{"compound": "β-Si3N4(0001) surface with 6.0 OH and 6.0 NH groups per nm²", "system": "surface N atom (bonded to 3 Si; 2.8 Å below the surface's top heavy atom; one of 12 alike)", "method": "r2SCAN ΔSCF on r2SCAN+rVV10 geometries", "remark": "its lab check passed, but had no case like this; the surface is metastable, as it has a lower form", "N 1s BE (vs. E_vac, one-point calibration to experiment) [eV]": 403.04}
{"compound": "hydroxylated monoclinic ZrO2(-111) surface (4.5 bridging OH/nm²)", "system": "N atom (bonded to H and 2 Si, and to Zr of the surface; donating an H bond to O) of intact adsorbed SiMe3(NHSiMe3), adsorbed at an areal density of 0.75/nm²", "method": "HSE06 ΔSCF on r2SCAN+rVV10 geometries", "remark": "its lab check passed, but had no case like this; a bond of the surface opens", "nitrogen 1s ionisation energy referred to the adsorbate-free surface's vacuum level after calibration against a single measured line [eV]": 402.81}
{"compound": "bare RuAl (110) substrate", "system": "N atom (bonded to 2 C and Si, and to Ru of the surface; one of 2 alike) of intact adsorbed SiH(NMe2)3, adsorbed at an areal density of 1.00/nm²", "method": "RPBE ΔSCF on r2SCAN+rVV10 geometries", "remark": "its lab check passed, but had no case like this; at best metastable, as a reacted form is lower; the hole is probably overscreened in this small cell", "binding energy of the N 1s photoemission line (zero at the Fermi level, calibrated using one measured line) [eV]": 399.72}
{"compound": "Ru(0001)-(1×1)-H with H in all fcc hollows", "system": "N atom (bonded to 2 H and C, and to Ru of the surface) of intact adsorbed BuNH2, adsorbed at an areal density of 0.99/nm²", "method": "RPBE ΔSCF on r2SCAN+rVV10 geometries", "remark": "its lab check passed, but had no case like this", "binding energy of the N 1s photoemission line (zero at the Fermi level, calibrated using one measured line) [eV]": 399.35}
{"compound": "bare CoSi2(111), ending in a Si-Co-Si trilayer", "system": "N atom (bonded to 2 C, and to Si of the surface) of intact adsorbed pyridine, coverage 0.91 per nm²", "method": "PBEsol ΔSCF on r2SCAN+rVV10 geometries", "remark": "its lab check passed, but had no case like this", "binding energy of the N 1s photoemission line (zero at the Fermi level, calibrated using one measured line) [eV]": 399.78}
{"compound": "bare (111)-oriented copper surface", "system": "N atom (in C6H18N3Ti; bonded to 2 C and Ti; one of 3 alike) of the adsorbed product of the step Ti(NMe2)4 → Ti(NMe2)3* + NMe2*, adsorbed at an areal density of 1.14/nm²", "method": "RPBE ΔSCF on r2SCAN+rVV10 geometries", "remark": "its lab check passed, but had no case like this; the product may have lower forms", "binding energy of the N 1s photoemission line (zero at the Fermi level, calibrated using one measured line) [eV]": 398.08}
{"compound": "F–Si(100)(2×1) with one Si–F bond per dimer atom", "system": "N atom (bonded to 2 C and Si, and to Si of the surface) of intact adsorbed SiMe3(NMe2), adsorbed at an areal density of 0.85/nm²", "method": "r2SCAN ΔSCF on r2SCAN+rVV10 geometries", "remark": "its lab check passed, but had no case like this", "nitrogen 1s ionisation energy referred to the adsorbate-free surface's vacuum level after calibration against a single measured line [eV]": 406.16}
{"compound": "dried amorphous SiO2 substrate with exposed, strained silicon sites and 1.4 × 10¹⁴ free OH groups per cm²", "system": "N atom (bonded to H and 2 Si, and to Si of the surface) of intact adsorbed SiMe3(NHSiMe3), adsorbed at an areal density of 0.69/nm²", "method": "r2SCAN ΔSCF on r2SCAN+rVV10 geometries", "remark": "its lab check passed, but had no case like this; one small patch, and a learned potential made the glass; the surface is metastable, as it has a lower form", "nitrogen 1s ionisation energy referred to the adsorbate-free surface's vacuum level after calibration against a single measured line [eV]": 405.33}
{"compound": "(10-10) surface of AlN with one NH2 group bound to each outermost aluminum atom and one hydrogen atom to each outermost nitrogen atom", "system": "N atom (in CH5AlN; bonded to 2 H and Al; accepting 2 H bonds from N, donating an H bond to N) of the adsorbed product of the step N-AlMe2* + NH3 → N-AlMe(NH2)* + CH4 (earlier: AlMe3 monomer binds at N-H and loses Me as CH4), adsorbed at an areal density of 1.08/nm²", "method": "HSE06 ΔSCF on r2SCAN+rVV10 geometries", "remark": "its lab check passed, but had no case like this; the product may have lower forms", "nitrogen 1s ionisation energy referred to the adsorbate-free surface's vacuum level after calibration against a single measured line [eV]": 401.72, "ΔBE(N 1s) vs. the substrate peak [eV]": 0.78}
{"compound": "hydroxylated m-HfO2(-111) slab with 2.3 singly coordinated and 2.3 bridge-bonded OH groups per nm² of surface", "system": "N atom (in C10H31N5Ta; bonded to H, 2 C and Ta; donating an H bond to O) of reacted Ta(NMe2)5 (turned into C10H31N5Ta (with H from the slab, on Hf and O)), adsorbed at an areal density of 0.76/nm²", "method": "HSE06 ΔSCF on r2SCAN+rVV10 geometries", "remark": "its lab check passed, but had no case like this; other products may be lower", "nitrogen 1s ionisation energy referred to the adsorbate-free surface's vacuum level after calibration against a single measured line [eV]": 404.68}
{"compound": "(111) surface of TiN with a full oxygen overlayer where the next nitrogen layer would lie and hydrogen on every third oxygen atom", "system": "N atom (in C6H20N3Sn, which has no bond to the surface; bonded to 2 C and Sn) of reacted Sn(NMe2)4 (split into C6H20N3Sn (with H2 from the slab, with no bond to the surface) and C2H7N (with H from the slab, with no bond to the surface)), adsorbed at an areal density of 1.08/nm²", "method": "PBEsol ΔSCF on r2SCAN+rVV10 geometries", "remark": "its lab check passed, but had no case like this; an idealized termination; other products may be lower; the hole is probably overscreened in this small cell; a charge-transfer final state, so the main line may lie higher", "binding energy of the N 1s photoemission line (zero at the Fermi level, calibrated using one measured line) [eV]": 398.75, "ΔBE(N 1s) vs. the substrate peak [eV]": 1.32}
{"compound": "Ir(111)-(2×2) with 0.25 ML of O in fcc sites", "system": "N atom (in N2; bonded to N, and to Ir of the surface) of reacted N2O (split into N2 (on Ir) and O (on Ir)), adsorbed at an areal density of 0.98/nm²", "method": "r2SCAN ΔSCF on r2SCAN+rVV10 geometries", "remark": "other products may be lower", "binding energy of the N 1s photoemission line (zero at the Fermi level, calibrated using one measured line) [eV]": 400.59}